Relaxed structures from a DFT study of these cases:
- bulk wurtzite Ga0.67Sc0.33N; ordered alloy with zigzag chains of the rarer cation, stress-free
- bulk CsCl-type NiAl; stress-free
- a shorted capacitor of wurtzite Ga0.67Sc0.33N (0001) between Ni-ended NiAl(001) electrodes; 8 cation planes thick, ordered alloy with zigzag chains of the rarer cation, CsCl-type NiAl strained to fit the film, abrupt single-domain model

They can include metastable forms, forms that only their symmetry keeps from distorting, and reference structures, such as a clean host or a free molecule. Many lattices were held, and may come from another functional. Learned potentials proposed many of the starting structures, and made any amorphous part.

A periodic stack of film and electrode (30 Al, 48 Ga, 72 N, 40 Ni and 24 Sc atoms), relaxed in r2SCAN+rVV10 with its third lattice vector free:
214
Lattice="5.7246 0 0 -2.8623 14.8743 0 -1.4553 3.3582 30.5572" pbc="T T T"
Ga 2.846 1.474 -0.002
Ga -0.016 3.145 0.008
Ga 2.907 11.506 0.015
Ga 0.047 12.988 0.03
N 0.075 6.542 1.935
N 2.915 7.995 1.909
N 2.91 1.578 1.964
N 0.055 3.06 1.971
N 2.954 11.528 1.971
N 0.095 12.937 1.984
N 2.772 4.793 2.102
N -0.071 9.739 2.115
N 2.788 14.731 2.139
Sc 1.977 9.765 2.529
Ga 4.751 1.536 2.599
Ga 1.892 3.103 2.598
Sc -0.907 4.806 2.555
Ga 1.899 6.486 2.587
Ga -0.967 8.057 2.565
Ga -0.941 11.427 2.606
Ga 1.923 13.036 2.614
Sc -0.891 14.689 2.561
N 4.685 1.6 4.548
N 1.826 3.038 4.547
N 1.827 6.555 4.537
N -1.042 7.985 4.518
N -1.022 11.5 4.556
N 1.843 12.953 4.564
N -0.88 4.796 4.686
N 2 9.752 4.661
N -0.868 14.703 4.694
Sc 2.794 4.795 5.116
Sc -0.052 9.737 5.093
Sc -2.922 14.718 5.112
Ga 2.858 1.525 5.183
Ga -0.005 3.107 5.181
Ga -0.005 6.485 5.174
Ga 2.862 8.067 5.176
Ga 2.871 11.432 5.187
Ga 0.008 13.014 5.19
N 2.931 1.592 7.131
N 0.068 3.032 7.128
N 0.066 6.553 7.122
N 2.93 7.996 7.128
N 2.932 11.493 7.139
N 0.069 12.94 7.136
N -0.09 9.742 7.229
N 2.767 4.79 7.251
N -2.954 14.705 7.252
Sc -0.905 4.791 7.68
Sc 1.946 9.745 7.705
Sc -0.901 14.704 7.681
Ga 4.763 1.516 7.762
Ga 1.898 3.103 7.764
Ga 1.898 6.476 7.754
Ga -0.96 8.068 7.764
Ga -0.956 11.419 7.763
Ga 1.903 13.017 7.757
N 4.695 1.587 9.712
N 1.833 3.028 9.714
N 1.829 6.542 9.702
N -1.026 7.997 9.72
N -1.023 11.486 9.721
N 1.832 12.947 9.706
N -0.866 4.786 9.808
N 1.972 9.743 9.844
N -0.865 14.702 9.811
Ga 2.862 1.507 10.342
Ga -0.003 3.107 10.342
Sc 2.813 4.787 10.259
Ga -0.001 6.46 10.341
Ga 2.855 8.056 10.332
Sc -0.061 9.742 10.332
Ga 2.856 11.431 10.33
Ga -0.002 13.025 10.338
Sc -2.911 14.703 10.259
N 2.927 1.579 12.299
N 0.065 3.037 12.299
N 0.063 6.515 12.298
N 2.918 7.983 12.28
N 2.919 11.502 12.278
N 0.063 12.971 12.297
N 2.78 4.794 12.379
N -2.944 14.696 12.381
N -0.086 9.742 12.497
Ga 4.774 1.495 12.91
Ga 1.911 3.122 12.911
Sc -0.925 4.77 12.904
Ga 1.905 6.458 12.927
Ga -0.984 8.022 12.917
Sc 1.986 9.743 12.873
Ga -0.983 11.464 12.917
Ga 1.907 13.029 12.921
Sc -0.922 14.718 12.9
N 1.864 3.077 14.861
N 1.84 6.531 14.882
N -1.068 7.934 14.86
N -1.067 11.551 14.858
N 1.84 12.954 14.876
N 1.865 16.415 14.86
N 2.019 9.742 15.018
N -0.899 4.743 15.054
N -0.897 14.745 15.051
Sc -0.09 9.743 15.262
Ga 0.032 3.056 15.488
Ga -0.001 6.454 15.485
Ga 0.001 13.033 15.48
Ga 0.031 16.435 15.484
Sc 2.792 4.807 15.569
Ga 2.853 8.049 15.555
Ga 2.853 11.436 15.551
Sc -2.933 14.68 15.557
N -0.196 9.743 17.305
N 0.152 2.96 17.429
N 0.051 6.534 17.405
N 0.053 12.953 17.401
N 0.151 16.531 17.423
N 2.882 8.017 17.564
N 2.885 11.474 17.557
N 2.806 4.853 17.72
N -2.921 14.638 17.708
Sc -0.815 4.723 17.977
Sc 1.757 9.749 17.988
Sc -0.816 14.766 17.966
Ga -0.93 8.096 18.059
Ga -0.93 11.39 18.057
Ga 1.934 3.124 18.222
Ga 1.931 16.362 18.212
Ga 1.796 6.518 18.278
Ga 1.799 12.973 18.269
Ni 3.014 5.085 19.904
Ni 3.125 8.144 19.893
Ni -2.599 11.39 19.899
Ni -2.709 14.421 19.895
Ni 3.186 2.264 20.12
Ni 0.325 2.36 20.11
Ni 0.331 8.13 20.116
Ni 0.334 11.4 20.115
Ni 0.378 5.211 20.207
Ni 0.373 14.307 20.204
Al -1.144 9.767 21.122
Al -1.183 6.681 21.234
Al 1.748 9.766 21.176
Al -1.183 12.843 21.245
Al -1.148 3.791 21.348
Al 1.783 6.72 21.333
Al 1.784 12.808 21.342
Al 1.755 3.725 21.432
Al -1.151 15.716 21.354
Al 1.761 15.779 21.435
Ni 0.299 8.253 22.71
Ni 3.177 8.282 22.65
Ni -2.545 11.251 22.668
Ni 0.302 11.279 22.719
Ni 0.299 5.271 22.832
Ni 3.161 5.263 22.778
Ni 0.302 14.24 22.839
Ni -2.557 14.254 22.797
Ni -2.559 17.203 22.888
Ni 0.308 17.185 22.888
Al -1.128 9.767 24.006
Al 1.735 9.768 24.014
Al -1.141 6.794 24.07
Al 1.74 6.794 24.092
Al -1.136 12.725 24.094
Al 1.743 12.725 24.107
Al -1.13 3.817 24.199
Al 1.735 3.817 24.21
Al -1.129 15.703 24.198
Al 1.737 15.702 24.214
Ni 0.301 8.295 25.41
Ni 3.157 8.297 25.432
Ni 0.304 11.237 25.448
Ni 0.302 5.331 25.548
Ni 3.164 5.333 25.538
Ni -2.564 11.233 25.452
Ni -2.558 14.177 25.552
Ni 0.308 14.179 25.56
Ni -2.556 17.199 25.614
Ni 0.302 17.211 25.598
Al -1.151 6.868 26.84
Al 1.76 9.74 26.828
Al -1.162 9.754 26.776
Al 1.76 6.888 26.882
Al -1.128 12.677 26.914
Al 1.75 12.657 26.914
Al -1.113 3.846 27.008
Al 1.735 3.864 27
Al -1.115 15.658 26.962
Al 1.741 15.671 26.97
Ni 0.251 8.416 28.12
Ni 0.279 11.019 28.142
Ni -2.531 11.212 28.126
Ni 3.185 5.33 28.162
Ni 0.298 5.637 28.184
Ni 3.213 8.3 28.186
Ni -2.537 14.273 28.178
Ni 0.319 17.04 28.194
Ni 0.344 13.928 28.277
Ni -2.518 17.325 28.282
N 0.355 9.877 29.778
N 0.352 6.384 29.924
N 3.214 4.987 29.989
N -2.488 11.344 29.966
N -2.445 14.82 29.967
N 0.416 16.4 29.966
N -2.344 8.165 30.09
N 0.542 13.19 30.087
N -2.325 17.997 30.111
Sc 1.355 8.139 30.523
Ga -1.451 9.819 30.532
Ga 1.398 11.45 30.5
Sc -1.484 13.072 30.52
Sc 1.379 18.145 30.544
